First-principles data

moly disilicide (No. 139), freestanding 1.17 nm thick membrane with (001) surface orientation, made, 9-atomic-layer slab, both surfaces Si-terminated, unrelaxed spacing of 1.29 Å to the subsurface Mo layer, ordered F adlayer (9.7 atoms/nm²) on the top surface, T = 300 K, transport along [110] / RPBE on rescaled r2SCAN geometries (remark: not checked against measurements) / ballistic conductance per unit width 5.35 G₀/nm / conductance per unit cross-section in the ballistic limit 0.350 ×10¹⁵ S/m² / per-area ballistic conductance ratio (G/A)/(G/A)_bulk 3.02 / relative conductivity σ/σ_bulk (constant-τ approximation, same τ for both) 2.31 / ballistic conductance normalized to the clean-film value in the same crystallographic direction 1.42
cobalt disilicide (No. 225), freestanding 1.84 nm thick membrane with (111) surface orientation, made, 18-atomic-layer slab, both surfaces Si-terminated, unrelaxed spacing of 0.77 Å to the subsurface Co layer, ordered O adlayer (8.2 atoms/nm²) on the top surface, T = 300 K, transport along [1-21] / PBEsol on rescaled r2SCAN geometries (remark: not checked against measurements) / ballistic conductance per unit width 17.5 G₀/nm / conductance per unit cross-section in the ballistic limit 0.737 ×10¹⁵ S/m² / per-area ballistic conductance ratio (G/A)/(G/A)_bulk 0.900 / relative conductivity σ/σ_bulk (constant-τ approximation, same τ for both) 0.672 / ballistic conductance normalized to the clean-film value in the same crystallographic direction 0.908
wolfram (No. 229), freestanding 1.75 nm thick membrane with (100) surface orientation, made, 11 ML, T = 300 K, I ∥ [011] / r2SCAN meta-GGA (remark: not checked against measurements) / ballistic conductance per unit width 15.1 G₀/nm / conductance per unit cross-section in the ballistic limit 0.670 ×10¹⁵ S/m² / per-area ballistic conductance ratio (G/A)/(G/A)_bulk 0.847 / relative conductivity σ/σ_bulk (constant-τ approximation, same τ for both) 0.386
aluminium (No. 225), freestanding 2.96 nm thick membrane with (110) surface orientation, made, 21 ML, T = 300 K, I ∥ [001] / r2SCAN meta-GGA (remark: not checked against measurements) / ballistic conductance per unit width 46.5 G₀/nm / conductance per unit cross-section in the ballistic limit 1.22 ×10¹⁵ S/m² / per-area ballistic conductance ratio (G/A)/(G/A)_bulk 0.824 / relative conductivity σ/σ_bulk (constant-τ approximation, same τ for both) 0.689